cubic LaZn (Pm3̄m), on the lattice of LuZn; mBEEF; density of states within about 0.2 eV of the Fermi level: 0.829 states/eV per atom; mean Fermi velocity: 5.491 10⁵ m/s
orthorhombic ordered Sc₀.₆In₀.₄N (Immm); DFT-PBEsol; elastic Debye temperature: 647.5 K; hole mass (harmonic mean over directions): 0.439 m_e
rhombohedral CsIrS₂ (R3̄m); DFT (LDA); calculated band gap: 0.00 eV
Y3PdHg2 (P-3m1); DFT (LDA); calculated band gap: 0.00 eV
tetragonal Ti₂ZnGa (I4/mmm); DFT-HSE06; formation energy: -0.37 eV/atom
orthorhombic ordered AlP₀.₇₅Sb₀.₂₅ (Amm2); DFT-r2SCAN; volume: 22.5 Å³/atom
SrNi2Si (Pmmn); vdW-DF-cx; density of states within about 0.2 eV of the Fermi level: 0.424 states/eV per atom
monoclinic Zr₃Rh₆Fe₂Co (C2/m); DFT-r2SCAN (remark: not the ground state; doubtful); shear modulus (Hill average): 74.88 GPa; Young's modulus (Hill average): 198.7 GPa; Poisson's ratio (Hill average): 0.327; longitudinal speed of sound in a polycrystal: 5.485 km/s; transverse speed of sound in a polycrystal: 2.783 km/s; elastic Debye temperature: 374.9 K